We ran HSE06 hybrid DFT on a Zn-on-Ga substitution (ZnGa) in GaIr2Y5 (space group Fmmm, #69) (1 out of 4) and found that its density of states within about 0.4 eV of the Fermi level is 0.743 states/eV per atom.
When GaPd2Y (space group Pnma, #62) is calculated with r2SCAN+SOC, the density of states within about 0.4 eV of the Fermi level is 0.484 states/eV per atom.